GFN1-xTB (tight binding) predicts that SiC (I212121, #24) has a Voigt–Reuss–Hill shear modulus of 85.54 GPa, an isotropic Young's modulus in the Voigt–Reuss–Hill (VRH) scheme of 224.3 GPa, a Poisson's ratio from the Hill-averaged bulk and shear moduli of 0.311, an empirical-model Hv of 12.92 GPa, a polycrystalline longitudinal sound velocity of 10.40 km/s and an isotropic aggregate VS of 5.450 km/s. In experiments on SiC (alpha, P63mc), the Poisson's ratio is 0.142 (ceramic, 298 K, sintered, >98 wt% SiC, bulk density 3.14-3.18 g/cm3). In experiments on SiC (phase not stated), the shear modulus is 200 GPa (ceramic), the Young's modulus is 410 GPa (ceramic, sintered), the Knoop hardness is 2500 kgf/mm² (CVD), the longitudinal speed of sound is 12.2 km/s (ceramic, average over several tests, plate impact tests) and the transverse speed of sound is 7.57 km/s (typical polycrystalline ceramic, density 3.16 g/cm3). MACE-MPA-0 (machine-learned potential) gives Li2TaNbO6 (Cm, #8) a Voigt–Reuss–Hill shear modulus of 29.91 GPa, an isotropic Young's modulus in the Voigt–Reuss–Hill (VRH) scheme of 83.62 GPa, a Poisson's ratio from the Hill-averaged bulk and shear moduli of 0.398, a polycrystalline longitudinal sound velocity of 5.958 km/s, an isotropic aggregate VS of 2.455 km/s and a Debye temperature ΘD from the average sound velocity of 353.2 K. MACE-MPA-0 (machine-learned potential) gives NaAuO (Cmme, #67) a Voigt–Reuss–Hill shear modulus of 5.35 GPa, an isotropic Young's modulus in the Voigt–Reuss–Hill (VRH) scheme of 15.24 GPa, a Poisson's ratio from the Hill-averaged bulk and shear moduli of 0.425, a polycrystalline longitudinal sound velocity of 2.465 km/s, an isotropic aggregate VS of 0.890 km/s and a Debye temperature ΘD from the average sound velocity of 112.1 K. PBEsol predicts that antiperovskite Ca3SnO (Pm-3m, #221) has a Voigt–Reuss–Hill shear modulus of 49.63 GPa, an isotropic Young's modulus in the Voigt–Reuss–Hill (VRH) scheme of 116.6 GPa, an elastic stiffness constant C11 of 118.0 GPa, an elastic stiffness constant C12 of 30.52 GPa and an elastic stiffness constant C44 of 53.99 GPa.